Calculated properties

crystal, space group, method, calculated band gap of a free layer [eV]
AgCdCs2, "R3m, No. 160", vdW-DF3-opt2, 0.00
high-pressure monoclinic niobium trisulfide, -, r²SCAN+rVV10, 0.00